* formation of CH3CCH2* and an adsorbed nitrogen atom from CH3C(CH2)N* on nitrogen-terminated ε-TaN(10-11): rev-vdW-DF2 transition-state C–N bond length for the bond being broken 2.12 Å, transition-state imaginary-mode wavenumber with immobile slab atoms, sign dropped 312 cm-1, net charge on the adsorbate at the saddle point (Bader partitioning) -1.77 e, ΔZPE‡ (forward) -0.09 eV
* the reaction CH3NC(CH3)(O)NCH3* → CH3NC(CH3)O* + CH3N* on Ru(10-15): rev-vdW-DF2 transition-state C–N bond length for the bond being broken 1.93 Å, transition-state imaginary-mode wavenumber with immobile slab atoms, sign dropped 367 cm-1, net charge on the adsorbate at the saddle point (Bader partitioning) -1.06 e, ΔZPE‡ (forward) -0.07 eV
* bond scission in CNH* to give NH* and a carbon adatom on Rh(111) with a pre-existing carbon adlayer of 4.0 atoms per nm², surface cell area 1.01 nm²: rev-vdW-DF2 (remark: the barrier may be too high, as the path starts above the reactants' lowest state; the layer rearranges into a higher form than its reference, and a lower one may exist) transition-state C–N bond length for the bond being broken 1.83 Å, transition-state imaginary-mode wavenumber with immobile slab atoms, sign dropped 379 cm-1, net charge on the adsorbate at the saddle point (Bader partitioning) -0.66 e, ΔZPE‡ (forward) -0.02 eV
* CHNH* dissociation into CH* and NH* on the Co/Si-terminated CoSi2(110) surface: rev-vdW-DF2 transition-state C–N bond length for the bond being broken 2.05 Å, transition-state imaginary-mode wavenumber with immobile slab atoms, sign dropped 353 cm-1, net charge on the adsorbate at the saddle point (Bader partitioning) -2.00 e, ΔZPE‡ (forward) -0.09 eV
* bond-breaking step that turns adsorbed CCN into adsorbed C2 plus nitrogen adatom on Al/Ni-terminated NiAl(110): rev-vdW-DF2 transition-state C–N bond length for the bond being broken 1.78 Å, transition-state imaginary-mode wavenumber with immobile slab atoms, sign dropped 485 cm-1, net charge on the adsorbate at the saddle point (Bader partitioning) -2.81 e, ΔZPE‡ (forward) -0.07 eV
* dissociation of adsorbed CHNH2 into adsorbed NH2 and CH on Si-terminated C49 TiSi2(021) (lattice parameters a < c < b): rev-vdW-DF2 transition-state C–N bond length for the bond being broken 2.03 Å, transition-state imaginary-mode wavenumber with immobile slab atoms, sign dropped 481 cm-1, net charge on the adsorbate at the saddle point (Bader partitioning) -1.46 e, ΔZPE‡ (forward) -0.11 eV
* CH3N(ads) → CH3(ads) + N(ads) on Al-terminated θ-phase CuAl2(001): rev-vdW-DF2 transition-state C–N bond length for the bond being broken 2.12 Å, transition-state imaginary-mode wavenumber with immobile slab atoms, sign dropped 523 cm-1, net charge on the adsorbate at the saddle point (Bader partitioning) -2.14 e, ΔZPE‡ (forward) -0.12 eV
* CH3CH(CH3)NCHCHNC(CH2)CH3* dissociation into CH3CH(CH3)NCHCHN* and CH3CCH2* on the Ni/Si-terminated NiSi(111) surface: rev-vdW-DF2 transition-state C–N bond length for the bond being broken 2.30 Å, transition-state imaginary-mode wavenumber with immobile slab atoms, sign dropped 140 cm-1, net charge on the adsorbate at the saddle point (Bader partitioning) -2.88 e, ΔZPE‡ (forward) -0.12 eV
* dissociation of adsorbed CH3N into CH3* and N* on Si-terminated NbSi2(10-12): rev-vdW-DF2 (remark: the surface itself rearranges) transition-state C–N bond length for the bond being broken 2.15 Å, transition-state imaginary-mode wavenumber with immobile slab atoms, sign dropped 487 cm-1, net charge on the adsorbate at the saddle point (Bader partitioning) -1.54 e, ΔZPE‡ (forward) -0.13 eV
* CH2NH2* dissociation into CH2* and NH2* on the Al/Ir-terminated IrAl(110) surface: rev-vdW-DF2 transition-state C–N bond length for the bond being broken 2.10 Å, transition-state imaginary-mode wavenumber with immobile slab atoms, sign dropped 312 cm-1, net charge on the adsorbate at the saddle point (Bader partitioning) -0.47 e, ΔZPE‡ (forward) -0.11 eV